At the PET-OMAD-S+D3(BJ) (machine-learned potential) level, W2MoS4Te2 in Cm shows a formation energy of -0.7 eV atom⁻¹. According to DFT-r2SCAN, a (001) slab of monoclinic Hf2TiC2 in C2/m, #12 (5.9 Å slab) has an electronic DOS in a window of about ±0.2 eV centered on the Fermi energy of 0.455 states/eV per atom. According to DFT-HSE06, triclinic Ni2B2ClF9 in P1, #1 (widely separated impurity pair) (remark: not the ground state) has a theoretical largest gap near EF of 4.817 eV, a theoretical E_gap (HOMO-LUMO) of 4.817 eV, a total spin moment ms of the cell of 8 μB and a maximum atom-resolved spin moment of 1.799 μB. At the DFT-PBEsol level, a (110) slab of cubic WRuGe2 in Fm-3m, #225 (6.5 Å slab) shows an electronic DOS in a window of about ±0.2 eV centered on the Fermi energy of 0.936 states/eV per atom. According to rMS-RPBEl, the (100) surface of MgTiIrPt in I-4m2 (4.1 Å film) (remark: doubtful) has an E_vac − EF of 4.1 eV. At the sX-LDA level, monoclinic Nb2AsP in C2, #5 (remark: doubtful: the k-points may have missed a band edge, or a crossing of bands) shows a theoretical E_gap (HOMO-LUMO) of 0.182 eV. According to DFT-HSE06, a (100) slab of tetragonal indium arsenate in I41/amd, #141 (10.3 Å slab) has a theoretical Eg of 3.6 eV. At the r²SCAN+rVV10 level, hexagonal Nb2Co3Sn in P63/mmc, #194 shows a theoretical Eg of 0.0 eV. At the DFT-r2SCAN level, Cu(Pd) in hexagonal RaPdO3 in P63mc, #186 (site fraction 1/6) (remark: doubtful: the cell's symmetry or starting geometry may have kept it from a lower structure) shows a theoretical largest gap near EF of 0.971 eV and a theoretical E_gap (HOMO-LUMO) of 0.000 eV. At the DFT-PBEsol level, KNaMg2Bi2 in P4mm shows an isotropic shear modulus μ (Hill approximation) of 12.30 GPa, an isotropic Young's modulus in the Voigt–Reuss–Hill (VRH) scheme of 31.22 GPa, an elastic stiffness coefficient c11 of 53.94 GPa, an elastic stiffness coefficient c12 of 7.29 GPa, an elastic stiffness coefficient c13 of 13.53 GPa and an elastic stiffness coefficient c33 of 30.84 GPa. According to DFT-HSE06, NbNiSi in P4/nmm has a theoretical Eg of 0.0 eV. At the DFT-r2SCAN level, the (001) surface of Sc2W2C3 in C2/m (5.2 Å film) shows a surface energy per unit area of 2.3 J/m². At the HLE16 level, a (10-10) slab of trigonal Sr2CaO3 in P-3m1, #164 (9.2 Å slab) shows a valence band maximum below the vacuum level of 3.7 eV. According to DFT-HSE06, H(O) in zircon-type lutetium orthovanadate in I41/amd, #141 (site fraction 1/24) has an a-axis lattice constant of 7.036 Å, a cell parameter along the c axis of 6.225 Å, an avg. dopant–NN distance of 1.723 Å and a volume change per atom of 0.231 %. At the DFT-r2SCAN level, neutral Pt(Mg) in trigonal Mg3Y3PtCuAl in P3, #143 (27-atom simulation cell) shows an electronic DOS in a window of about ±0.4 eV centered on the Fermi energy of 0.654 states/eV per atom. At the r²SCAN-L level, tetragonal TaW2Mo3 in P4/mmm, #123 shows an electronic DOS in a window of about ±0.4 eV centered on the Fermi energy of 0.492 states/eV per atom. At the rVV10 level, an isolated sheet of tetragonal MnRuSe2 in P-4m2, #115 (4 layers thick) shows a total magnetic moment per atom of 0.5 μB/atom. At the DFT-HSE06 level, monoclinic NaAgBi2W4O16 in Cm, #8 shows a volume of 14 Å3/atom. According to r²SCAN+rVV10, neutral W(Te) (site 3 of 3) in monoclinic WMo3Se5Te3 in Pm, #6 (24-atom simulation cell) has a total spin moment ms of the cell of 2 μB and a maximum atom-resolved spin moment of 0.989 μB. According to PET-MAD-S 1.6 (machine-learned potential), tetragonal BaTeSe2 in P4mm, #99 has a volume of 32 Å3/atom. According to DFT-PBEsol, orthorhombic Zr2Ir2SiGe in Pmn21, #31 has an electronic DOS in a window of about ±0.4 eV centered on the Fermi energy of 0.540 states/eV per atom, an isotropic shear modulus μ (Hill approximation) of 108.7 GPa, an isotropic Young's modulus in the Voigt–Reuss–Hill (VRH) scheme of 278.2 GPa, a maximum zone-centre vibrational frequency of the computational cell of 379.4 cm^-1, an energy of mixing ΔE_mix (reference states: ZrIrGe and ZrIrSi, both in space group Pnma) of 0.600 meV atom⁻¹ and a ν_VRH of 0.280. According to DFT-r2SCAN, a (100) slab of tetragonal SrCuIn3 in I4mm, #107 (6.7 Å slab) has an electronic DOS in a window of about ±0.2 eV centered on the Fermi energy of 0.527 states/eV per atom. According to DFT (LDA), neutral H(i) in orthorhombic Ti2Si3 in Fmmm, #69 (30-atom simulation cell) has an electronic DOS in a window of about ±0.4 eV centered on the Fermi energy of 0.366 states/eV per atom. At the r²SCAN+rVV10 level, neutral V(F) in monoclinic PbBiO2F in P21/m, #11 (pure-element reservoirs, 30-atom supercell) shows a ΔEf of 5.0 eV. At the DFT-r2SCAN level, Sc(Ti) in monoclinic HfW2TiSi4 in Pm, #6 (site fraction 1/4) shows an a-axis lattice constant of 4.893 Å, a b lattice parameter of 4.010 Å, a cell parameter along the c axis of 6.182 Å, an average distance from the impurity site to the 7 nearest atoms of 2.722 Å and a volume change per atom of 0.991 %. At the DFT-r2SCAN level, triclinic HfZr3Nb2V2N8 in P1, #1 shows a volume of 11 Å3/atom. At the r²SCAN+SOC level, neutral V(Sr) in hexagonal SrPd3Au2 in P6/mmm, #191 (pure-element reservoirs, 36-atom supercell) (remark: doubtful: it includes the strain energy of another functional's geometry) shows a ΔEf of 4.8 eV. At the PET-OMAD-S+D3(BJ) (machine-learned potential) level, monoclinic Hf4ZrSe10 in C2/m, #12 (remark: without LO-TO splitting) shows a highest-frequency Γ mode without LO–TO splitting of 236 cm^-1. According to DFT-r2SCAN, neutral V(O) (next to 1 Si) in monoclinic Cd4GeSiO8 in P2/m, #10 (28-atom simulation cell) has a mean radial shift ⟨Δr⟩ of the defect's first neighbours (negative if inward) of 0.227 Å and a largest atomic shift in the host crystal of 0.227 Å. At the DFT (LDA) level, Al2GeSe in I-42d shows a theoretical lowest direct band-gap energy E_dir of 1.311 eV. At the DFT-r2SCAN level, a (110) slab of tetragonal ScTiCu4Al2 in I41/amd, #141 (6.4 Å slab) shows an electronic DOS in a window of about ±0.2 eV centered on the Fermi energy of 0.542 states/eV per atom. According to GAM, a (10-10) slab of hexagonal TaPd3 in P63/mmc, #194 (14.2 Å slab) has an E_vac − EF of 4.6 eV.